DFT results

ordered SnS₁.₅Te₀.₅ in P3m1, Sb replacing Te, 1/4 substitution / PBE+D3(BJ) / density of states within about 0.4 eV of the Fermi level: 0.283 states/eV per atom
NiAs-type manganese antimonide (112̄0), film thickness 4.1 Å / GGA-PBE / density of states within about 0.4 eV of the Fermi level: 0.681 states/eV per atom / spin polarisation near the Fermi level: -15.29 % / largest spin moment on one atom: 3.225 μB
cobalt nickel boride CoNiB₂ in Amm2, Au replacing Co, Au doping level: 16.7% / GGA-PBEsol / density of states within about 0.4 eV of the Fermi level: 0.418 states/eV per atom
nickel hydride in Fm3̄m, neutral vacant H site, supercell of 32 atoms / GGA-PBEsol / density of states within about 0.4 eV of the Fermi level: 0.539 states/eV per atom
SrCuSb in P63/mmc, Se substituting for Sb, 1 in 8 / r²SCAN (remark: doubtful) / density of states within about 0.4 eV of the Fermi level: 0.230 states/eV per atom
tantalum titanium silicide TaTi₃Si₄ in Pmmm, neutral vacant Ti site (site 1 of 3), supercell of 32 atoms / GGA-PBEsol / density of states within about 0.4 eV of the Fermi level: 0.594 states/eV per atom
Pb₃SiC₂, nanosheet / GGA-PBEsol / density of states within about 0.4 eV of the Fermi level: 0.315 states/eV per atom
europium hexaboride in Pm3̄m, neutral vacant B site, supercell of 28 atoms / GGA-PBEsol (remark: doubtful) / density of states within about 0.4 eV of the Fermi level: 0.486 states/eV per atom / spin polarisation near the Fermi level: 71.63 %
NbWS₂Se₂ in P3m1, Sb replacing Se (next to 3 Nb), 1/8 substitution / GGA-PBE / density of states within about 0.4 eV of the Fermi level: 0.344 states/eV per atom
ordered LiMg₀.₅Zn₀.₅Ag₂ in C2/m / r²SCAN / density of states within about 0.4 eV of the Fermi level: 0.288 states/eV per atom
Te in P4/mmm, Se substituting for Te (site 1 of 2), 12.5% Se / r²SCAN+rVV10 / density of states within about 0.4 eV of the Fermi level: 0.526 states/eV per atom
VCr₃O₄Br₄, nanosheet / GGA-PBE (remark: doubtful) / density of states within about 0.4 eV of the Fermi level: 0.279 states/eV per atom / spin polarisation near the Fermi level: 99.95 % / energy of mixing from VOBr and CrOBr as such sheets: 4.804 meV/atom
LuNi₂ Laves phase, Sc replacing Lu, Sc doping level: 12.5% / GGA-PBE / density of states within about 0.4 eV of the Fermi level: 0.765 states/eV per atom
C15 CaPd2 in Fd-3m, neutral Pd vacancy, 24-atom cell / GGA-PBE / density of states within about 0.4 eV of the Fermi level: 0.494 states/eV per atom
tungsten arsenide WAs in P6₃mc, (101̄0) surface plane, film thickness 7.9 Å / revPBE (remark: doubtful) / density of states within about 0.4 eV of the Fermi level: 0.830 states/eV per atom
ordered W₀.₇₅Mo₀.₂₅Si₂ in Cmmm, neutral vacant Si site (next to 3 Mo, 5 Si and 2 W), supercell of 36 atoms / r²SCAN / density of states within about 0.4 eV of the Fermi level: 0.285 states/eV per atom
silver lead oxide Ag₅Pb₂O₆ in P3̄1m, As replacing Pb, As doping level: 25% / r²SCAN+D3(BJ) / density of states within about 0.4 eV of the Fermi level: 0.060 states/eV per atom
SrZn₂PSb in P3m1 / revPBE / density of states within about 0.4 eV of the Fermi level: 0.058 states/eV per atom
Si3CGe2 in P3m1, P substituting for C, under +2.25% of biaxial strain in the (0001) plane (on the ordered crystal's own axes), 1 in 4 / GGA-PBEsol / density of states within about 0.4 eV of the Fermi level: 0.142 states/eV per atom
CuMnO2 in C2/m, Cd substituting for Mn, 1 in 9 / LDA (remark: not the ground state) / density of states within about 0.4 eV of the Fermi level: 0.372 states/eV per atom / spin polarisation near the Fermi level: 29.92 % / net spin moment of the cell: 30.73 μB / largest spin moment on one atom: 3.635 μB
intermetallic PtCuAl₄ in I422 / GGA-PBE / density of states within about 0.4 eV of the Fermi level: 0.379 states/eV per atom
sodium tantalum bismuth oxide Na₂TaBiO₆ in P4/mmm / GGA-PBEsol (remark: doubtful) / density of states within about 0.4 eV of the Fermi level: 0.154 states/eV per atom
magnesium aluminum boride MgAl₃B₈ in Pmmm, neutral vacant Al site (site 1 of 2), supercell of 48 atoms / GGA-PBE / density of states within about 0.4 eV of the Fermi level: 0.109 states/eV per atom
TiTaCN in R3m / GGA-PBEsol / density of states within about 0.4 eV of the Fermi level: 0.323 states/eV per atom